Computed values

According to DFT-PBEsol, AlInScYN4 [Pm, monoclinic] has a volume of 11.6 Å³/atom. According to DFT-PBE, a (010)-oriented surface of Ti3CN2 [C2/c, monoclinic] (film 4.5 angstroms in thickness) has a WF of 3.48 eV. At the DFT-PBEsol level, the neutral aluminum self-interstitial in Al3ScC3 [P6_3/mmc, hexagonal] (42-atom supercell) (remark: doubtful) shows a total spin moment per cell of 0.105 μ_B and a largest atomic spin magnetic moment of 0.016 μ_B. According to SevenNet-0 (machine-learned potential), a (010)-oriented surface of CrTi3N4 [C2/m, monoclinic] (film 7.4 angstroms in thickness) has a surface energy γ of 2.17 J m-2. At the DFT-PBEsol level, a (110)-oriented surface of Heusler SnMnNi2 (film 6.3 angstroms in thickness) shows a magnetic moment of 1.11 μB per atom. At the DFT-PBE level, a (001)-oriented surface of monoclinic NiP2 (film 9.7 angstroms in thickness) (remark: doubtful: it includes the strain energy of another functional's geometry) shows a surface energy γ of 1.63 J m-2. At the DFT-r2SCAN level, the (10-10) surface of ZrN [P63/mmc] (11.0 Å film) (remark: doubtful: it includes the strain energy of another functional's geometry) shows a surface energy γ of 1.68 J m-2. According to DFT-r2SCAN, an isolated sheet of HfTe2 [P-3m1, trigonal] (1-layer) has a density of states within about 0.2 eV of the Fermi energy of 0.230 states/eV per atom.